Computed values

| compound | case | functional | remark | highest Γ-point phonon frequency [cm-1] |
|---|---|---|---|---|
| GeSe2 | sheet | r2SCAN meta-GGA | without LO-TO splitting | 312 |